With MS1, we obtain for ScFe2Ga4 in I4/mmm (at 4 GPa) a magnetic moment of 0.53 μB per atom.